Sc5PtSb3 (P63/mcm) ((0001)-plane biaxial strain: -1.5%) was studied in DFT-PBE, where its out-of-plane strain ε⊥ for the (0001) orientation equals 2.889 %.